Simulation summary

We ran ωB97X-D3(BJ) on the gas-phase oxidative addition of HBr to PtCl2(CO)2 to form PtHBrCl2(CO)2 and found that its Pt partial charge in the first reactant (Hirshfeld scheme) is 0.33 e, its length of the reacting Br–H bond in the second reactant is 1.42 angstrom, its Mayer bond order of the reacting Br-H bond in the second reactant is 0.99 and its Hirshfeld charge of the bromine atom in the second reactant is -0.10 e.